{"compound": "decomposition of surface-bound CH3CH2OH to surface-bound CH3CHOH and H on Mo(110) with 2.9 coadsorbed (CH3)3CN per nm²", "system": "in-plane cell area 1.75 nm²", "method": "harmonic transition-state theory on rev-vdW-DF2", "remark": "this method missed its lab check on clean surfaces' barriers", "log10 of the forward rate coefficient in s⁻¹ at 200 °C": 5.8, "log10 of the forward rate coefficient in s⁻¹ at 300 °C": 6.9, "log10 of the forward rate coefficient in s⁻¹ at 400 °C": 7.7, "log10 of the reverse reaction rate per site in s⁻¹ at unit coverages and 300 °C": 2.6}
{"compound": "amorphous multicomponent oxide with In, Ga and Zn cations in a mole ratio of 2:3:1", "system": "Ga atom (neighbours O at 1.82, 1.83, 1.83 and 1.89 Å; nearest metal Ga at 3.31 Å; 2.41 Å from the defect) at interstitial H (charge +1; as a hydroxyl; nearest metals Ga at 2.4 Å, Ga at 2.5 Å, Ga at 3.2 Å, Ga at 3.2 Å and In at 3.5 Å)", "method": "r²SCAN", "remark": "not checked against measurements; a learned potential made the glass; includes a lasting rearrangement of the glass; without the cell's charged background, about 0.2 eV higher per unit of positive charge; with the core hole its sign may differ", "initial-state contribution to the Ga 1s binding energy shift from the average over Ga atoms in the defect-free film [eV]": 0.02, "initial-state Ga 1s core-level binding energy shift relative to the same atom in the defect-free structure [eV]": 0.23}
{"compound": "Mo replacing Si near the interface of amorphous SiO2 on a single MoS2 layer", "system": "5.3 Å from interface 2 in a-SiO2, coordinated by 4 O", "method": "HSE06+D3(BJ)", "remark": "one site in one model", "total spin magnetization in charge state +1 [Bohr magnetons]": 1, "nearest-neighbour distance of the Mo atom (Mo–O), q = +1 [angstrom]": 1.801, "IAO-based partial atomic charge on Mo at total charge +1 [e]": 1.84, "largest Hirshfeld-projected spin on any one atom, an Mo atom, charge state +1 [Bohr magnetons]": 0.76}
{"compound": "reaction RuH* + H* → Ru* + H2* on Al/Ru-terminated RuAl(110)", "method": "harmonic transition-state theory on optB88-vdW//rev-vdW-DF2", "remark": "the same calculation in rev-vdW-DF2 missed its lab check on barriers; the path's real top is probably higher; only an estimate, as no saddle converged", "200 °C forward rate constant per site at unit coverages, log10(k/s⁻¹)": 2.6, "300 °C forward rate constant per site at unit coverages, log10(k/s⁻¹)": 4.4, "400 °C forward rate constant per site at unit coverages, log10(k/s⁻¹)": 5.7, "log10 of the reverse reaction rate per site in s⁻¹ at unit coverages and 300 °C": 5.7}
{"compound": "V_Si near the interface of Al2O3 on the 4H polytype of SiC, (0001) face", "system": "1.4 Å from the Al2O3/4H-SiC(000-1) interface (C face, interface 2), on the SiC side, site bonded to 4 C", "method": "HSE", "remark": "one site in one model; shallow levels aren't counted; the defect moves or rebonds away from this site; includes a wider rearrangement of the stack", "lowest-formation-energy charge state with the Fermi level at the valence band edge of 4H-SiC [e]": 2, "stable charge state at the CBM of 4H-SiC [e]": 0.00}
{"compound": "amorphous multicomponent oxide with In, Ga and Zn cations in a mole ratio of 1:3:2", "system": "O atom (bonded to 1 In and 2 Ga; 2.93 Å from the defect) at an O vacancy (charge 0; the missing O was bonded to 2 Ga and 1 Zn; nearest metals Ga at 1.5 Å, Ga at 1.5 Å, Zn at 2.0 Å, Ga at 2.9 Å and Zn at 3.5 Å)", "method": "LAK on r2SCAN geometries", "remark": "such values missed their lab check; a learned potential made the glass", "¹⁷O quadrupole coupling C_Q (eQV_zz/h) [MHz]": 4.21}
{"compound": "OH-terminated amorphous HfO2 (6.7 OH/nm²)", "system": "reaction O-H* + Ta(NtBu)(NEt2)3 → O-Ta(NtBu)(NEt2)2* + HNEt2 (first ligand exchange), A = 1.19 nm² per surface cell", "method": "rev-vdW-DF2//r2SCAN+rVV10", "remark": "r2SCAN+rVV10 missed its lab check on barriers; a barrierless path may exist; crowded by its periodic images; one patch of a glass that a learned potential made", "activation energy from the adsorbed state [eV]": 0.02, "apparent activation energy (TS relative to the separated reactants) [eV]": -1.31}
{"compound": "β-Si3N4(0001) with respective NH2 and NH surface densities of 6.0 and 6.0 nm⁻²", "system": "reaction N-Zr(NMe2)3* + N2H4 → N-Zr(NMe2)2(NHNH2)* + HNMe2 (co-reactant's ligand exchange; following N-H* + Zr(NMe2)4 → N-Zr(NMe2)3* + HNMe2; the grafted Zr is bonded to one NH and one NH2 of the surface), in-plane supercell area of 1.50 nm²", "method": "r2SCAN+rVV10", "remark": "not checked against measurements; includes a rearrangement of the surface", "reactant adsorption energy (negative if bound) [eV]": -0.91}
{"compound": "α-cristobalite SiO2(101) with 4.9 single silanols per nm²", "system": "band of the O-H stretch of OH bonded to Zn (one mode per cell) at the reacting site before the step Zn-O-H* + Hf(NMe2)4 → Zn-O-Hf(NMe2)3* + HNMe2 (earlier: ZnMe2 binds at O-H and loses Me as CH4, then H2O replaces the grafted group's Me with OH, releasing CH4), 1.6 nm² cell", "method": "r2SCAN+rVV10", "average length of the bonds undergoing the stretching vibration [angstrom]": 0.960, "axial component of the bond's Cartesian interatomic force constant [eV/Å²]": 50.6}
{"compound": "InGaZnO4 (IGZO)", "space_group": "#10", "system": "vacancy–magnesium defect pair (Va_Zn–Mg_Zn), cation-ordered structure, total magnetic moment 1 μB for q = -1 and 0 μB for q = -2", "method": "HSE", "remark": "one charge is never the lowest (negative U); such values missed their lab check", "structural relaxation energy of the q = -1 state from the atomic positions of the q = -2 state [eV]": 0.81, "HR factor, q = -1, starting at the q = -2 geometry": 29, "energy of the effective phonon mode at charge -1, 1D configuration coordinate for the -1/-2 transition [meV]": 22, "structural relaxation energy of the q = -2 state from the atomic positions of the q = -1 state [eV]": 1.42, "HR factor, q = -2, starting at the q = -1 geometry": 41, "energy of the effective phonon mode at charge -2, 1D configuration coordinate for the -1/-2 transition [meV]": 31}
{"compound": "wurtzite GaN", "space_group": "P63mc", "system": "Ge on Ga's site next to Li on Ga's site, in its lowest form at each charge", "method": "HSE", "remark": "not checked against measurements", "lowest principal value of the force dipole tensor at defect charge q = 0 (positive when it dilates the crystal) [eV]": -1.0, "intermediate eigenvalue of the elastic dipole tensor in charge state 0 (positive for lattice expansion) [eV]": 2.3, "largest principal value of the elastic dipole tensor in charge state 0 (positive for lattice expansion) [eV]": 2.3}
{"compound": "the second intermediate in the aqueous cleavage of the Si-O bond of Si(OH)3-OSiH3 (a cluster model of SiO2) by H3PO4", "system": "1 further explicit water, etchant at 1 mol/L, associative path; at this point: adduct", "method": "B3LYP-D4/C-PCM", "r(Si–O_leaving) [angstrom]": 1.914}